DFT results

Q: What does r²SCAN give for Ar at the Σ5 (310)[001] symmetric tilt grain boundary in fcc Cu (one solute atom per 0.81 nm²) (remark: not checked against measurements)?
A: The free-surface segregation energy from a substitutional site in bulk Cu (negative if bound) (solute left where the cleavage finds it) is -5.50 eV.

Task: estimate the r²SCAN result for P at the coincidence interface of Cu(001) with TiN(001) (one solute atom per 0.83 nm², matched at 13:9 surface cells, rotated by 33.7°, TiN strained by 1.5% and 1.5%) (remark: not checked against measurements; an idealized interface, with no sites tried inside the TiN).
Answer: free-surface segregation energy from a substitutional site in bulk Cu (negative if bound) (solute on the Cu fracture surface) -1.95 eV

Task: estimate the r²SCAN result for Nb at the coincidence interface of Cu(111) with Ta-terminated WC-type TaN(0001) (one solute atom per 0.66 nm², matched at 4:3 surface cells, rotated by 30°, TaN strained by -0.6% and -0.6%) (remark: not checked against measurements; an idealized interface, with no sites tried inside the TaN; the host has moments that may be an artifact; the conductor would break within itself first).
Answer: free-surface segregation energy from a substitutional site in bulk Cu (negative if bound) (solute on the Cu fracture surface) -0.06 eV

Task: estimate the r²SCAN result for Fe-segregated Cu(111)/Ru(0001) coincidence interface (solute coverage 1 atom per 0.72 nm², 13:12 coincidence cell, 16.1° rotation, Ru strained -2.7% and -2.7%) (remark: not checked against measurements; an idealized interface, with no sites tried inside the Ru; the conductor would break within itself first).
Answer: free-surface segregation energy from a substitutional site in bulk Cu (negative if bound) (solute on the Ru fracture surface) 0.03 eV